First-principles data

trigonal In3AlAs2Sb2 (space group P3m1), Ge-for-Sb substitution (site 2 of 2), 1 in 8 / SOGGA / calculated gap between filled and empty levels: 0.000 eV
Na6S2O9 (space group I4/mmm), neutral O vacancy (6-fold site), 34-atom cell / DSH / calculated gap between filled and empty levels: 4.162 eV
Ge7S2SeTe4 (space group Cm), neutral S vacancy (site 1 of 2), 42-atom cell / HSE06 / calculated gap between filled and empty levels: 0.146 eV
orthorhombic Sr3VN3 (space group Cmcm), neutral N vacancy defect (site 1 of 2), 28-atom cell / HISS / calculated gap between filled and empty levels: 0.818 eV / net spin moment of the cell: 1 μB